titanium substituting for aluminum at the 180-degree domain wall on (10-10) in wurtzite AlN, zigzag-type IDB*, defect charge state +1, defect coverage of one per 185 Å² of wall, planar wall displacement
functional: PBEsol on r²SCAN+rVV10 geometries
remark: not checked against measurements; uncorrected for its images' field, which can attract the wall
energy barrier for the domain wall to step through the defect in the easier direction: 5.157 eV
migration barrier for the domain-wall step through the defect, harder direction: 5.187 eV
maximum cumulative energy rise as the domain wall passes the defect, easier direction: 5.666 eV
overall barrier to wall passage through the defect, higher-barrier direction: 5.666 eV